DFT results

With r²SCAN, we obtain for a Ni4FeGd(100) slab in Cmmm, No. 65 a surface energy of 2.12 J/m2. Calculations on a Ti3B2C2(10-17) slab in R-3m, No. 166 with GGA-PBEsol yield a surface energy of 2.50 J/m2. With r2SCAN+U, we obtain for a MnMgNa2F6(010) slab in Pna21, No. 33 a surface energy of 0.59 J/m2. Calculations on a Sc4Ca2O7(01-1) slab in P-1, No. 2 with r²SCAN yield a surface energy of 0.87 J/m2. Calculations on a Be2SiTe4(112) slab in I-4, No. 82 with r2SCAN+rVV10 yield a surface energy of 0.57 J/m2. With r²SCAN, we obtain for a CdCo4Sc(210) slab in F-43m, No. 216 a surface energy of 2.03 J/m2. With r²SCAN, we obtain for the (01-12) surface of ZnBeMn2Ga4Mo3O16 in P3m1 (remark: may be polar) a surface energy of 1.44 J/m2. Calculations on a BeZr2Sc2Y2B11(11-3) slab in Pm, No. 6 with r²SCAN yield a surface energy of 2.19 J/m2. Calculations on an ordered In0.5Ga0.5N(102) slab in I-42d, No. 122 with r2SCAN+rVV10 yield a surface energy of 1.94 J/m2. With r2SCAN+rVV10, we obtain for a La3SrKTe10(116) slab in I4mm, No. 107 a surface energy of 0.49 J/m2. Calculations on a Tl3Hg(111) slab in Pm-3m, No. 221 with r²SCAN yield a surface energy of 0.31 J/m2. Calculations on the (100) surface of V2Mn5Co2Al3 in I4mm with r²SCAN yield a surface energy of 2.06 J/m2. Calculations on the (100) surface of PbGe5O12 in P2 with r²SCAN yield a surface energy of 1.61 J/m2. With r²SCAN, we obtain for an ordered Ge0.75Si0.25O2(110) slab in P-4, No. 81 a surface energy of 1.21 J/m2. Calculations on the (001) surface of Rb2Zn5Sb4 in Cmcm with r²SCAN yield a surface energy of 0.31 J/m2. With r²SCAN, we obtain for an ordered Cs0.5Li0.5GaSCl2(11-20) slab in P31, No. 144 (remark: perhaps lowered by a distortion) a surface energy of 0.27 J/m2.